DFT-r2SCAN run on CaLu3Mg2Ga3 (No. 38) finished: mean atomic volume = 22.7 Å³ per atom
DFT-r2SCAN run on LiAuSb (No. 216) finished: D_calc = 8.53 g/cm^3, ΔE vs. competing phases = -90 meV/atom, D(EF) = 0.38 per eV per atom
DFT-PBE run on double perovskite Sr2YBiO6 finished: D_calc = 6.20 g/cm^3, ΔE vs. competing phases = -48 meV/atom, cohesive energy per atom = 5.29 eV/atom
DFT-r2SCAN run on YSe2 (yttrium diselenide) (No. 14) finished: shear elastic modulus = 42 GPa, modulus of elasticity in tension = 107 GPa
PBE+U linear response run on VReF6 (No. 123), transition: Néel finished: Weiss temperature from linear-response exchange parameters = -482 K, magnon band width W_mag (linear-response method) = 132 meV, magnon velocity vm calculated by the linear-response method = 42.9 km s⁻¹
DFT-r2SCAN run on NaRuO3 (No. 167) finished: site magnetic moment (max.) = 1.29 μ_B, magnetic polarization J = 0.00 T, energy of the lowest non-ferromagnetic order relative to the ferromagnetic state = -171.1 meV per magnetic atom
r2SCAN+rVV10 run on orthorhombic strontium hafnate (No. 62) finished: D_calc = 7.71 g/cm^3, ΔE vs. competing phases = -51 meV/atom, cohesive energy per atom = 7.15 eV/atom; vs expt.: density = 7.6 g/cm³ (orthorhombic perovskite)
r2SCAN+U run on Na3Ni2AlO6 (No. 12) finished: mean atomic volume = 9.7 Å³ per atom
DFT-r2SCAN run on Mn2ReO6 (P-31m) finished: net magnetization = 0.00 Bohr magnetons per atom
DFT-r2SCAN run on Na3Sb7 (No. 186), ISPIN = 1 finished: D_calc = 3.70 g/cm^3, cohesive energy per atom = 2.31 eV/atom
r2SCANh run on Mg2ZnWO6 (R3) finished: formation energy from the elements = -2.48 eV/atom
r2SCAN+rVV10 run on PdIF (Pca21) finished: D_calc = 6.74 g/cm^3, ΔE vs. competing phases = 60 meV/atom, cohesive energy per atom = 3.05 eV/atom